crystal  space group  case  functional  remark  result
Sc4NS  C2/m  -  BEEF-vdW  -  theoretical electronic band gap 0.00 eV
hexagonal GeN2Zr3  No. 194  N_Ge^{0} center, 36-atom supercell, elemental reference states  r²SCAN+SOC  doubtful: it includes the strain energy of another functional's geometry  E_f 0.98 eV